{"compound": "crystalline germanium (Fd-3m) with 3.4×10²⁰ cm⁻³ of aluminum impurities occupying 0.781% of the lattice sites", "system": "periodic dopants in the neutral charge state, undoped r2SCAN lattice vectors, spin-orbit effects omitted, bottom of the conduction band taken at L", "method": "LAK on r2SCAN geometries", "remark": "not checked against measurements", "Fermi level depth below the valence band maximum (undoped host, rigid-band approximation, same hole concentration) [eV]": 0.209, "rigid-band density of states at the Fermi level of the undoped host at the same hole concentration [per eV per cm³]": 2.6e+21}
{"compound": "a-InGaZnO (In:Ga:Zn = 1:2:1) with one O atom replaced by F", "system": "charge -1, as a fluoride ion, with two electrons trapped near it, with F bonded to Ga at 1.82 Å, In at 2.56 Å", "method": "r2SCAN", "remark": "a learned potential made the glass; in a larger cell the conduction band may take its electrons", "highest harmonic LVM wavenumber of the defect in a rigid host [cm-1]": 496, "AIM charge q(F) of that atom [e]": -0.80}
{"compound": "Mn-doped polar orthorhombic ZrO2 (Pca2₁) with Mn on 6.25% of cation sites and charge-compensating vacancies on 3.12% of O sites", "system": "no applied stress, one quasirandom Zr30Mn2O62 supercell, single-domain homogeneous reversal, Pbcm-mediated, O crossing from one side of the cation planes to the other", "method": "HSE06 on r2SCAN+rVV10 geometries", "theoretical energy band gap (at the transition state) [eV]": 3.6}
{"compound": "monoclinic ZrO2", "space_group": "P2_1/c, no. 14", "system": "F incorporated on the O sublattice neighboring H at an interstitial site, charge +1, spin 1/2, on the O site with 3 Zr at a mean 2.09 Å, about C1 symmetry, nucleus: Zr with 7 O at 2.05 to 2.25 Å, 3.34 Å from the atom with the most spin", "method": "DD-PBE0 on HSE06 geometries", "remark": "not checked against measurements; this charge is never the stable one", "quadrupolar coupling constant of ⁹¹Zr [MHz]": -30.5}
{"compound": "Σ5 (001) twist grain boundary in fcc Ir", "method": "PBEsol", "remark": "the same calculation in r2SCAN missed its lab check", "grain boundary energy [J/m^2]": 1.477}
{"compound": "reaction 12/7 Ni2Si(s) + Ni(CH2CHCH2)Cp(g) → 1/7 Ni31Si12(s) + 11/2 C(s) + 5/2 CH4(g)", "method": "RPBE//rev-vdW-DF2", "remark": "this method missed its lab check, putting depositions too far uphill", "ZPE-uncorrected reaction energy (electronic energies only) [eV]": -3.77, "ΔrG at 200 °C, pi = 1 bar for every gas [eV]": -4.51, "ΔrG at 300 °C, pi = 1 bar for every gas [eV]": -4.65, "ΔrG at 400 °C, pi = 1 bar for every gas [eV]": -4.78}
{"compound": "product complex of the gas-phase protolysis Cu(Me-amd) + HCl → CuCl + HMe-amd", "system": "singlet; HMe-amd: N,N'-dimethylacetamidine, Me-amd: N,N'-dimethylacetamidinate", "method": "ωB97M-V//ωB97X-D3(BJ)", "remark": "not checked against measurements", "relative enthalpy ΔH at 298 K (isolated reactants taken as zero) [kJ/mol]": -269.6}
{"compound": "Ti(CH3)2 adsorbed on Si-terminated TiSi(210) (axes b < c < a)", "method": "optB88-vdW//rev-vdW-DF2", "remark": "the same calculation in rev-vdW-DF2 missed its lab check", "reaction energy of formation from solid titanium, gaseous CH4 and gaseous H2 [eV]": 0.40}
{"compound": "dissociation of Ta(NH2)I4* into Ta(NH2)I3* and I* on N-terminated ε-TaN(10-11)", "method": "r2SCAN+rVV10//rev-vdW-DF2", "remark": "this method puts whole depositions too far uphill", "surface reaction energy ΔE, each adsorbate in its own cell [eV]": -1.36}
{"compound": "wurtzite-phase Al0.67Sc0.33N(0001) layer between two platinum (111) contacts held at the same potential", "system": "8 cation planes thick, ordered alloy with zigzag chains of the rarer cation, fcc Pt strained to fit the film, abrupt single-domain model, with 1/3 N added for each outermost cation at its top interface, at the top electrode", "method": "TASK on r2SCAN+rVV10 geometries", "remark": "the same calculation in r2SCAN+rVV10 missed its lab check; includes any change in the interface's bonding", "Φn(P away from electrode) − Φn(P toward electrode) [eV]": 0.13}
{"compound": "amorphous In-Zn oxide (In:Zn = 1:2)", "system": "O atom (bonded to 2 In and 2 Zn; 2.73 Å from the defect) at interstitial H (charge -1; as H on metal; nearest metals In at 1.9 Å, In at 1.9 Å, In at 3.1 Å, Zn at 3.1 Å and Zn at 3.2 Å)", "method": "LAK on r2SCAN geometries", "remark": "such values missed their lab check; a learned potential made the glass; usually not the lowest form at this charge; the sign means little, as η is near 1", "nuclear quadrupole coupling constant C_Q of ¹⁷O [MHz]": -2.00}
{"compound": "Ge4Se3S", "space_group": "P-1, no. 2", "system": "B incorporated on the S sublattice, ordered alloy, chemical potentials referenced to the elemental phases", "method": "r2SCAN+rVV10 with HSE06 band edges", "remark": "not checked against measurements", "midgap formation energy [eV]": 3.33, "thermodynamically stable charge state at EF = E_VBM + Eg/2 [e]": -2}
{"compound": "hexagonal BN", "system": "K at an interstitial site, using elemental reference phases for the atomic chemical potentials", "method": "r2SCAN+rVV10 with HSE06 band edges", "remark": "a lower state may be missing; not converged with the cell's size; not checked against measurements", "midgap formation energy [eV]": 1.83, "thermodynamically stable charge state at EF = E_VBM + Eg/2 [e]": 1}
{"compound": "cyclo[CH2CH2CH2CHCH]/RuAl(100) adsorption system (Al-terminated surface)", "method": "rev-vdW-DF2", "closest C(ads)–Al(surf) contact [angstrom]": 2.03, "length of the longest C-C bond within the adsorbed species [angstrom]": 1.58}
{"compound": "a-Ta2O5 with a surface OH coverage of 4.7 per nm²", "system": "reaction [C4H9O3P]H* + Hf(NMe2)4 → [C4H9O3P]Hf(NMe2)3* + HNMe2 (Hf(NMe2)4 = tetrakis(dimethylamido)hafnium) at a full inhibitor layer of butylphosphonic acid (bound by BuPO3H2 + OH* → PC4H10O3* + H2O; 4.7 per nm²), cell footprint 1.27 nm²", "method": "HSE06-D3(BJ)//r2SCAN+rVV10", "remark": "not checked against measurements; one patch of a glass that a learned potential made; the slab has a lower form", "reaction energy to the adsorbed products, relative to the separated reactants [eV]": 0.53}
{"compound": "am-Ga2O3", "system": "H atom (neighbours Ga at 1.61 Å (which has 4 O), Ga at 1.76 Å (3 O); nearest O at 2.55 and 2.56 Å) at an O vacancy holding one H (charge 0; as H on metal; the missing O was bonded to 3 Ga; nearest metals Ga at 1.7 Å, Ga at 1.8 Å, Ga at 2.1 Å, Ga at 3.4 Å and Ga at 3.4 Å)", "method": "LAK on r2SCAN geometries", "remark": "not checked against measurements; a learned potential made the glass; this form is never the stable one in HSE06", "¹H isotropic hyperfine coupling constant [MHz]": 116, "principal ¹H hyperfine coupling constant of least magnitude [MHz]": 108, "¹H hyperfine coupling tensor principal component (intermediate in magnitude) [MHz]": 111, "¹H hyperfine interaction along the principal axis of strongest coupling [MHz]": 130}